First-principles data

Crystal & Symmetry & Theory & Remark & Magnetic moment [μB per atom] \\
\hline
TiY$_4$N$_5$ & I4/mmm, No. 139 & r²SCAN & - & 0.00 \\
Ni$_4$Pr$_3$Ge$_4$ & Immm, No. 71 & r²SCAN & 4f moments left out & 0.00 \\
SnAsTe$_3$ & R3m, No. 160 & r²SCAN+rVV10 & - & 0.00 \\
V$_4$LiO$_{10}$ & P2$_1$, No. 4 & r²SCAN+U & the magnetic order is undecided & 0.07 \\